First-principles data

| crystal | symmetry | case | theory | surface energy [J/m2] |
|---|---|---|---|---|
| Co2HfSi2 (100) | I4/mmm | d_slab = 5.5 Å | r²SCAN | 2.81 |
| bismuth oxysulfide (101) | I4/mmm | d_slab = 7.3 Å | PBEsol | 0.43 |
| epsilon-Cu3Sn (100) | Pmmn | d_slab = 4.3 Å | r²SCAN | 0.99 |
| NiFe (11-20) | P-6m2 | d_slab = 8.6 Å | MACE-MPA-0 (machine-learned potential) | 2.56 |